Calculated properties

With PBE, we obtain for D0a TaNi$_3$ a N(E) within ~0.2 eV of E$_F$ of 0.610 states/eV per atom.